amorphous indium gallium zinc oxide with an atomic ratio of In:Ga:Zn = 2:3:1, O atom (bonded to 1 In, 1 Ga and 1 Zn; 2.92 Å from the defect) at an O vacancy holding one H (charge -1; as H on metal; the missing O was bonded to 2 In, 1 Ga and 1 Zn; nearest metals In at 2.1 Å, Zn at 2.1 Å, Ga at 2.3 Å, In at 2.9 Å and Ga at 3.4 Å) | r2SCAN meta-GGA (remark: such values missed their lab check; a learned potential made the glass; it may ionize in a larger cell; metals trap two of the electrons, and in HSE06 such forms are almost never as stable as charge +1) | NQCC C_Q for ¹⁷O 4.78 MHz | electric-field-gradient (EFG) asymmetry η 0.31